Simulation summary

Calculations on Ge$_4$Si$_5$C$_3$ in Cm with OFR2 yield a density of states within about 0.4 eV of the Fermi level of 0.280 states/eV per atom.

With DFT-PBEsol, we obtain for Ir$_3$Ge$_4$ in R-3m an energy of formation of -0.25 eV per atom.